Calculated properties

Task: estimate the PBEsol result for the (001) surface of Ni3Sn2Sb2 (space group C2/m) (5.1 Å film).
Answer: vacuum work function 4.34 eV

Q: What does LDA give for AlPt(110) surface (space group P4/mmm) (4.5 Å thick film)?
A: The vacuum work function is 5.17 eV.

Task: estimate the PBEsol result for a neutral Ga monovacancy (next to 1 Ga and 3 Te) in a sheet of Ga₆S₂SeTe₃ (cell size N_atoms = 36) (remark: doubtful).
Answer: vacuum work function 5.29 eV

Task: estimate the PBE+D3(BJ) result for a sheet of MoReS4 (space group C2/m) (2 layers).
Answer: vacuum work function 4.37 eV